crystal, symmetry, case, method, remark, result
ordered Ge0.25Si0.75, P-4m2, "Ce_Si, ordered alloy, Wyckoff position 2g with 2 Si and 2 Ge neighbors at an average distance of 2.38 Å", DD-RSH-CAM, a charge may not be stable; this method missed its lab check on levels, zero-phonon transition energy for electron capture by the q = +1 defect 0.46 eV
rhombohedral LaAlO3, R-3c, Ga on La's site, r²SCAN with HSE06 band edges, -, zero-phonon line (ZPL) for hole capture at q = -2 3.02 eV; reorganization energy for hole capture by the q = -2 defect 1.48 eV; mean phonon energy of the q → q + 1 hole-capture transition with q = -2 38 meV; lower-bound estimate of the Huang–Rhys parameter S for hole trapping in charge state -2 39.1; classical energy barrier for hole capture by multiphonon emission at charge -2 0.40 eV; free-to-bound emission linewidth at 300 K (hole capture in charge state -2) 0.70 eV
BiSbTe3, P2/m, "Ru_i, alloy with an ordered atomic arrangement", r²SCAN+rVV10 with HSE06 band edges, an unsure finite-size correction; a lower state may be missing; this method missed its lab check on levels, "zero-phonon transition energy for electron capture by the q = -1 defect 0.30 eV; reorganisation energy λ for electron capture by a centre of charge -1 0.10 eV; spectral width of the emission at T = 300 K (e⁻ capture, initial q = -1) 0.17 eV"
ordered In0.125Al0.875N, Cm, "Li_In, alloy with an ordered atomic arrangement", r²SCAN with HSE06 band edges + a polaron self-interaction correction, an unsure finite-size correction, "zero-phonon transition energy for electron capture by the q = -1 defect 2.41 eV; reorganisation energy λ for electron capture by a centre of charge -1 0.74 eV; avg. phonon energy (e⁻ capture at q = -1) 74 meV; HR factor S, lower limit (e⁻ capture, charge state -1) 9.9; configuration-coordinate crossing-point barrier for electron capture by the -1 charge state 0.95 eV; spectral width of the emission at T = 300 K (e⁻ capture, initial q = -1) 0.58 eV"
wurtzite CdSe, P63mc, Ir on Cd's site, r²SCAN+rVV10 with HSE06 band edges, -, "zero-phonon transition energy for electron capture by the q = +1 defect 0.81 eV; reorganisation energy λ for electron capture by a centre of charge +1 0.28 eV; avg. phonon energy (e⁻ capture at q = +1) 20 meV; HR factor S, lower limit (e⁻ capture, charge state +1) 14.2; configuration-coordinate crossing-point barrier for electron capture by the +1 charge state 0.25 eV; spectral width of the emission at T = 300 K (e⁻ capture, initial q = +1) 0.29 eV"
zinc blende cadmium telluride, -, Pd_i, r²SCAN+rVV10 with HSE06 band edges, a lower state may be missing, "zero-phonon transition energy for electron capture by the q = +1 defect 1.24 eV; reorganisation energy λ for electron capture by a centre of charge +1 0.14 eV; avg. phonon energy (e⁻ capture at q = +1) 15 meV; HR factor S, lower limit (e⁻ capture, charge state +1) 9.0; configuration-coordinate crossing-point barrier for electron capture by the +1 charge state 2.25 eV; spectral width of the emission at T = 300 K (e⁻ capture, initial q = +1) 0.20 eV"
ordered Mg0.75Cd0.25Te, P-43m, "Ge_Cd, alloy with an ordered atomic arrangement", HSE06, -, "zero-phonon transition energy for electron capture by the q = +1 defect 1.71 eV; reorganisation energy λ for electron capture by a centre of charge +1 0.37 eV; avg. phonon energy (e⁻ capture at q = +1) 22 meV; HR factor S, lower limit (e⁻ capture, charge state +1) 17.1; configuration-coordinate crossing-point barrier for electron capture by the +1 charge state 1.19 eV; photoluminescence peak energy for radiative recombination of a conduction-band electron with the defect in charge state +1 1.34 eV"
Si2CN4 (silicon carbodiimide nitride), Aea2, vanadium atom occupying a silicon lattice site, HSE06, this method missed its lab check on levels, "zero-phonon transition energy for electron capture by the q = 0 defect 2.99 eV; reorganisation energy λ for electron capture by a centre of charge 0 0.89 eV; avg. phonon energy (e⁻ capture at q = 0) 120 meV; HR factor S, lower limit (e⁻ capture, charge state 0) 7.5; configuration-coordinate crossing-point barrier for electron capture by the 0 charge state 1.23 eV; photoluminescence peak energy for radiative recombination of a conduction-band electron with the defect in charge state 0 2.10 eV"
CuAu-I Ga0.5Al0.5As, -, "Ce_Al, alloy with an ordered atomic arrangement", r²SCAN with HSE06 band edges, not checked against measurements, "zero-phonon transition energy for electron capture by the q = +1 defect 1.57 eV; reorganisation energy λ for electron capture by a centre of charge +1 0.20 eV; avg. phonon energy (e⁻ capture at q = +1) 18 meV; configuration-coordinate crossing-point barrier for electron capture by the +1 charge state 2.35 eV; spectral width of the emission at T = 300 K (e⁻ capture, initial q = +1) 0.24 eV"
MgZnSe2, P-4m2, "N on Se's site, an ordered alloy", DD-RSH-CAM, a lower state may be missing; this method missed its lab check on levels, "zero-phonon transition energy for electron capture by the q = 0 defect 2.80 eV; reorganisation energy λ for electron capture by a centre of charge 0 2.23 eV; avg. phonon energy (e⁻ capture at q = 0) 17 meV; HR factor S, lower limit (e⁻ capture, charge state 0) 130.2; configuration-coordinate crossing-point barrier for electron capture by the 0 charge state 0.04 eV"
InAlP2, P-4m2, Co on Al's site, r²SCAN with HSE06 band edges, this method missed its lab check on levels, "zero-phonon transition energy for electron capture by the q = 0 defect 1.74 eV; reorganisation energy λ for electron capture by a centre of charge 0 0.18 eV; avg. phonon energy (e⁻ capture at q = 0) 34 meV; HR factor S, lower limit (e⁻ capture, charge state 0) 5.4; configuration-coordinate crossing-point barrier for electron capture by the 0 charge state 3.37 eV; spectral width of the emission at T = 300 K (e⁻ capture, initial q = 0) 0.24 eV"
rutile GeO2, P42/mnm, "vanadium (V, which isn't a vacancy) on Ge's site", DD-RSH-CAM, this method missed its lab check on levels, zero-phonon line (ZPL) for hole capture at q = -1 3.03 eV; reorganization energy for hole capture by the q = -1 defect 1.02 eV; mean phonon energy of the q → q + 1 hole-capture transition with q = -1 91 meV; lower-bound estimate of the Huang–Rhys parameter S for hole trapping in charge state -1 11.1; classical energy barrier for hole capture by multiphonon emission at charge -1 1.00 eV; emission peak energy for radiative hole capture in charge state -1 2.02 eV
ordered Ga0.25Al0.75P, P-43m, "Ir_Al, alloy with an ordered atomic arrangement", r²SCAN with HSE06 band edges, -, "zero-phonon transition energy for electron capture by the q = +1 defect 1.29 eV; reorganisation energy λ for electron capture by a centre of charge +1 0.19 eV; avg. phonon energy (e⁻ capture at q = +1) 36 meV; HR factor S, lower limit (e⁻ capture, charge state +1) 5.4; configuration-coordinate crossing-point barrier for electron capture by the +1 charge state 1.59 eV; spectral width of the emission at T = 300 K (e⁻ capture, initial q = +1) 0.25 eV"
ordered GeSe0.75S0.25, P-1, "In_Ge, at the 2i position of the ordered alloy, a site surrounded by 1 S and 2 Se atoms at 2.53 Å on average", HSE06, a charge may not be stable; not checked against measurements, "zero-phonon transition energy for electron capture by the q = 0 defect 0.95 eV; reorganisation energy λ for electron capture by a centre of charge 0 0.26 eV; avg. phonon energy (e⁻ capture at q = 0) 22 meV; HR factor S, lower limit (e⁻ capture, charge state 0) 11.6; configuration-coordinate crossing-point barrier for electron capture by the 0 charge state 0.46 eV; photoluminescence peak energy for radiative recombination of a conduction-band electron with the defect in charge state 0 0.69 eV"
ordered Mg0.5Zn0.5O, Pmc21, "Ta_Zn, alloy with an ordered atomic arrangement", r²SCAN with HSE06 band edges, a lower state may be missing; an unsure finite-size correction, zero-phonon line (ZPL) for hole capture at q = +1 3.00 eV; reorganization energy for hole capture by the q = +1 defect 0.66 eV; mean phonon energy of the q → q + 1 hole-capture transition with q = +1 53 meV; classical energy barrier for hole capture by multiphonon emission at charge +1 2.05 eV; free-to-bound emission linewidth at 300 K (hole capture in charge state +1) 0.50 eV
ordered In0.25Al0.75As, P-43m, "Bi_In, alloy with an ordered atomic arrangement", r²SCAN with HSE06 band edges, -, "zero-phonon transition energy for electron capture by the q = +1 defect 1.14 eV; reorganisation energy λ for electron capture by a centre of charge +1 0.14 eV; avg. phonon energy (e⁻ capture at q = +1) 33 meV; HR factor S, lower limit (e⁻ capture, charge state +1) 4.3; configuration-coordinate crossing-point barrier for electron capture by the +1 charge state 1.76 eV; spectral width of the emission at T = 300 K (e⁻ capture, initial q = +1) 0.21 eV"
MgZn7Se8, F-43m, "K on Mg's site, an ordered alloy", r²SCAN with HSE06 band edges + a polaron self-interaction correction, this method missed its lab check on levels, "zero-phonon transition energy for electron capture by the q = 0 defect 1.53 eV; reorganisation energy λ for electron capture by a centre of charge 0 0.28 eV; avg. phonon energy (e⁻ capture at q = 0) 24 meV; HR factor S, lower limit (e⁻ capture, charge state 0) 11.8; configuration-coordinate crossing-point barrier for electron capture by the 0 charge state 1.39 eV; spectral width of the emission at T = 300 K (e⁻ capture, initial q = 0) 0.29 eV"
α-aluminum fluoride, R-3c, K_i, DD-RSH-CAM, a lower state may be missing; this method missed its lab check on levels, zero-phonon line (ZPL) for hole capture at q = 0 14.64 eV; reorganization energy for hole capture by the q = 0 defect 3.81 eV; mean phonon energy of the q → q + 1 hole-capture transition with q = 0 51 meV; lower-bound estimate of the Huang–Rhys parameter S for hole trapping in charge state 0 74.7; classical energy barrier for hole capture by multiphonon emission at charge 0 7.70 eV; emission peak energy for radiative hole capture in charge state 0 10.83 eV
2H-molybdenum diselenide, -, Sr_Mo, r²SCAN+rVV10 with HSE06 band edges, not converged with the cell's size, zero-phonon line (ZPL) for hole capture at q = -2 0.95 eV; reorganization energy for hole capture by the q = -2 defect 0.09 eV; mean phonon energy of the q → q + 1 hole-capture transition with q = -2 14 meV; lower-bound estimate of the Huang–Rhys parameter S for hole trapping in charge state -2 6.1; classical energy barrier for hole capture by multiphonon emission at charge -2 2.11 eV; free-to-bound emission linewidth at 300 K (hole capture in charge state -2) 0.16 eV
γ-indium monoselenide, -, Cr_i, HSE06, a lower state may be missing; this method missed its lab check on levels, "zero-phonon transition energy for electron capture by the q = +2 defect 0.82 eV; reorganisation energy λ for electron capture by a centre of charge +2 0.16 eV; avg. phonon energy (e⁻ capture at q = +2) 18 meV; HR factor S, lower limit (e⁻ capture, charge state +2) 8.9; configuration-coordinate crossing-point barrier for electron capture by the +2 charge state 0.68 eV; photoluminescence peak energy for radiative recombination of a conduction-band electron with the defect in charge state +2 0.66 eV"
zinc blende gallium antimonide, F-43m, K_Ga, r²SCAN+rVV10 with HSE06 band edges, an unsure finite-size correction; a charge may not be stable, zero-phonon line (ZPL) for hole capture at q = -2 0.45 eV
sphalerite (zinc sulfide), -, Sb_Zn, HSE06, -, zero-phonon line (ZPL) for hole capture at q = 0 2.24 eV; reorganization energy for hole capture by the q = 0 defect 0.65 eV; mean phonon energy of the q → q + 1 hole-capture transition with q = 0 24 meV; lower-bound estimate of the Huang–Rhys parameter S for hole trapping in charge state 0 26.8; classical energy barrier for hole capture by multiphonon emission at charge 0 0.98 eV; emission peak energy for radiative hole capture in charge state 0 1.59 eV
anosovite-type tantalum(V) nitride, -, "Mn_Ta, site 8f (6 × N, mean bond length 2.09 Å)", DD-RSH-CAM, a lower state may be missing; this method missed its lab check on levels, "zero-phonon transition energy for electron capture by the q = -1 defect 1.31 eV; reorganisation energy λ for electron capture by a centre of charge -1 0.70 eV; avg. phonon energy (e⁻ capture at q = -1) 71 meV; HR factor S, lower limit (e⁻ capture, charge state -1) 9.8; configuration-coordinate crossing-point barrier for electron capture by the -1 charge state 0.13 eV; photoluminescence peak energy for radiative recombination of a conduction-band electron with the defect in charge state -1 0.61 eV"
orthorhombic Sb2Se3, Pnma, interstitial Si, r²SCAN+rVV10 with HSE06 band edges, a lower state may be missing, "zero-phonon transition energy for electron capture by the q = +4 defect 0.71 eV; reorganisation energy λ for electron capture by a centre of charge +4 0.23 eV; avg. phonon energy (e⁻ capture at q = +4) 12 meV; HR factor S, lower limit (e⁻ capture, charge state +4) 19.0; configuration-coordinate crossing-point barrier for electron capture by the +4 charge state 0.26 eV; spectral width of the emission at T = 300 K (e⁻ capture, initial q = +4) 0.26 eV"